{"compound": "the reaction CH3CH2C* → CH3CHC* + H* on Al-terminated θ-CuAl2(001)", "method": "r2SCAN+rVV10//rev-vdW-DF2", "remark": "not checked against measurements", "energy change of the surface reaction, each species adsorbed on its own [eV]": 0.65}
{"compound": "non-crystalline In-Zn oxide of metal composition In:Zn = 1:1", "system": "O atom (bonded to 3 In and 1 Zn; 3.27 Å from the defect) at interstitial H (charge -1; as H on metal; nearest metals Zn at 1.7 Å, In at 1.8 Å, Zn at 2.7 Å, Zn at 2.8 Å and Zn at 2.8 Å)", "method": "HSE06 on r2SCAN geometries", "remark": "such values missed their lab check; a learned potential made the glass; usually not the lowest form at this charge", "¹⁷O C_Q [MHz]": -2.72}
{"compound": "MoN", "space_group": "Pnma, No. 62", "system": "neutral V_{Mo}, with pure molybdenum as the reservoir for the removed atom", "method": "r2SCAN meta-GGA", "remark": "not checked against measurements; the defect's cell may have distorted, which slightly raises its energy", "energy of formation [eV]": 0.98}
{"compound": "Hf-site co-substituted SrHfO₃ perovskite (1 Ga + 1 Nb, 8-f.u. cell)", "system": "lowest arrangement found, stress-free, space group P-1, pseudocubic axes a ≤ b ≤ c, single domain at 0 K and fixed strain", "method": "DFT-LDA", "remark": "the same calculation in r2SCAN+rVV10 missed its lab check", "⟨εs⟩": 32.5, "zero-frequency relative permittivity along a": 33.1, "b-axis static k value": 30.8, "εc(0)": 33.6}
{"compound": "amorphous InGaZnO₄ with a low mass density of 5.24 g cm⁻³", "system": "Zn atom (neighbours O at 1.94, 1.96, 1.99 and 2.12 Å; nearest metal Zn at 3.07 Å; 2.71 Å from the defect) at interstitial H (charge +1; as a hydroxyl; nearest metals In at 2.6 Å, Zn at 2.7 Å, Zn at 2.7 Å, Zn at 2.7 Å and Ga at 3.3 Å)", "method": "LAK on r2SCAN geometries", "remark": "such values missed their lab check; a learned potential made the glass", "QCC C_Q for Zn-67 [MHz]": 13.3, "electric-field-gradient (EFG) asymmetry η": 0.71}
{"compound": "a-InGaZnO (In:Ga:Zn = 1:3:6)", "system": "Ga atom (bonded to 4 O; 3.20 Å from the defect) at interstitial H (charge -1; as a hydroxyl; nearest metals Ga at 2.4 Å, Zn at 2.5 Å, Zn at 2.6 Å, Zn at 2.7 Å and Ga at 2.9 Å)", "method": "r2SCAN meta-GGA", "remark": "such values missed their lab check; a learned potential made the glass; metals trap two of the electrons, and in HSE06 such forms are almost never as stable as charge +1; includes a lasting rearrangement of the glass", "C_Q (e²qQ/h) of ⁷¹Ga [MHz]": -14.9, "electric-field-gradient (EFG) asymmetry η": 0.30}
{"compound": "gaseous Ru(CO)(NH3)", "system": "name: ammine(carbonyl)ruthenium", "method": "ωB97X-D3(BJ)", "vibrational zero-point energy [eV]": 1.254, "harmonic frequency of the softest vibrational mode [cm-1]": 52, "largest harmonic wavenumber [cm-1]": 3607}
{"compound": "gas-phase reaction Al(MeCp)I2 → AlHI2 + cyclo[C(CH2)CHCHCHCH]", "method": "transition-state theory on ωB97M(2)//PBE0-D3(BJ) with Lindemann falloff", "remark": "the same calculation in ωB97M-V missed its lab check on main-group rates; a bond opens before this saddle, over an unknown barrier", "upper-limit log10 k (k in s⁻¹) at 300 °C with 100 Pa of N₂ as bath gas": -6.9}